Computed values

HSE06 predicts that the (101) surface of Zn2In3 (space group P4/mbm) (12.6 Å film) (remark: doubtful: it includes the strain energy of another functional's geometry) has a specific surface energy of 0.49 J/m². bond-order (force field) predicts that the Cd₂SeTe(010) surface (space group Pmc2₁, #26) (7.7-Å-thick slab) has a specific surface energy of 0.53 J/m².